Simulation summary

- B2NAs (Pm), +1.5% shear strain between [001] and [010]: optB88-vdW density of states within about 0.4 eV of the Fermi level 0.113 states/eV per atom